Calculated properties

Crystal, Symmetry, Theory, Result
CoVZr, No. 74, DFT-r2SCAN, interband ε2 (0.5 eV) 60; interband ε2 (0.75 eV) 49; interband ε2 (1 eV) 51; interband ε2 (1.25 eV) 44; interband ε2 (1.5 eV) 41; interband ε2 (2 eV) 30
Au2PdSr5, No. 140, DFT-r2SCAN, interband ε2 (3 eV) 4.5; interband ε2 (5 eV) 3.0
Ba3Y3ScSe8, R-3m, r2SCAN+rVV10, interband ε2 (3 eV) 0.56; interband ε2 (5 eV) 7.3
C3Cr2Sc2, No. 12, DFT-r2SCAN, interband ε2 (0.5 eV) 50; interband ε2 (0.75 eV) 40; interband ε2 (1 eV) 29; interband ε2 (1.25 eV) 24; interband ε2 (1.5 eV) 18; interband ε2 (2 eV) 18
Si3SrY, No. 63, DFT-r2SCAN, interband ε2 (0.5 eV) 57; interband ε2 (0.75 eV) 37; interband ε2 (1 eV) 34; interband ε2 (1.25 eV) 31; interband ε2 (1.5 eV) 21; interband ε2 (2 eV) 13
NiRhZn2, No. 123, DFT-r2SCAN, interband ε2 (3 eV) 9.0; interband ε2 (5 eV) 11
NNi2RhZn, No. 123, DFT-r2SCAN, interband ε2 (0.5 eV) 21; interband ε2 (0.75 eV) 41; interband ε2 (1 eV) 24; interband ε2 (1.25 eV) 23; interband ε2 (1.5 eV) 14; interband ε2 (2 eV) 13
GaZr5, No. 189, DFT-r2SCAN, interband ε2 (0.5 eV) 72; interband ε2 (0.75 eV) 62; interband ε2 (1 eV) 55; interband ε2 (1.25 eV) 47; interband ε2 (1.5 eV) 35; interband ε2 (2 eV) 29
AuSZr3, No. 63, DFT-r2SCAN, interband ε2 (0.5 eV) 64; interband ε2 (0.75 eV) 36; interband ε2 (1 eV) 32; interband ε2 (1.25 eV) 31; interband ε2 (1.5 eV) 28; interband ε2 (2 eV) 19
Sr2Ni5Ge4, Fmmm, DFT-r2SCAN, interband ε2 (0.5 eV) 77; interband ε2 (0.75 eV) 38; interband ε2 (1 eV) 22; interband ε2 (1.25 eV) 13; interband ε2 (1.5 eV) 11; interband ε2 (2 eV) 13
Cr3Cu2MnO8, No. 166, r2SCAN+U, interband ε2 (0.5 eV) 2.1; interband ε2 (0.75 eV) 2.6; interband ε2 (1 eV) 3.3; interband ε2 (1.25 eV) 5.5; interband ε2 (1.5 eV) 4.1; interband ε2 (2 eV) 2.8
AuCu2Ni, No. 47, DFT-r2SCAN, interband ε2 (3 eV) 9.0; interband ε2 (5 eV) 5.8
Pt9Al2Sn, P4/mmm, DFT-r2SCAN, interband ε2 (3 eV) 15; interband ε2 (5 eV) 8.1
CaGaPd4Sn2, No. 166, DFT-r2SCAN, interband ε2 (0.5 eV) 45; interband ε2 (0.75 eV) 22; interband ε2 (1 eV) 17; interband ε2 (1.25 eV) 13; interband ε2 (1.5 eV) 13; interband ε2 (2 eV) 11
Ta2NbW, P4/mmm, DFT-r2SCAN, interband ε2 (0.5 eV) 32; interband ε2 (0.75 eV) 11; interband ε2 (1 eV) 7.2; interband ε2 (1.25 eV) 8.3; interband ε2 (1.5 eV) 13; interband ε2 (2 eV) 13
B2 LiMg, -, DFT-r2SCAN, interband ε2 (0.5 eV) 20; interband ε2 (0.75 eV) 4.5; interband ε2 (1 eV) 2.6; interband ε2 (1.25 eV) 13; interband ε2 (1.5 eV) 13; interband ε2 (2 eV) 16
B4Hf3Mo, No. 6, DFT-r2SCAN, interband ε2 (3 eV) 15; interband ε2 (5 eV) 10
HfIr, P21/m, DFT-r2SCAN, interband ε2 (0.5 eV) 23; interband ε2 (0.75 eV) 29; interband ε2 (1 eV) 33; interband ε2 (1.25 eV) 35; interband ε2 (1.5 eV) 25; interband ε2 (2 eV) 19
RhS5Y6, No. 12, DFT-r2SCAN, interband ε2 (0.5 eV) 44; interband ε2 (0.75 eV) 35; interband ε2 (1 eV) 25; interband ε2 (1.25 eV) 19; interband ε2 (1.5 eV) 15; interband ε2 (2 eV) 8.2
CaCu2La, No. 11, DFT-r2SCAN, interband ε2 (0.5 eV) 75; interband ε2 (0.75 eV) 47; interband ε2 (1 eV) 32; interband ε2 (1.25 eV) 29; interband ε2 (1.5 eV) 23; interband ε2 (2 eV) 12
AuLa2O2, No. 139, DFT-r2SCAN, interband ε2 (3 eV) 2.0; interband ε2 (5 eV) 6.2
CuScZr, No. 69, DFT-r2SCAN, interband ε2 (3 eV) 12; interband ε2 (5 eV) 7.0
CaRh4Sr, No. 216, DFT-r2SCAN, interband ε2 (3 eV) 9.2; interband ε2 (5 eV) 5.3
CaIn4LaPt2, No. 38, DFT-r2SCAN, interband ε2 (3 eV) 12; interband ε2 (5 eV) 6.7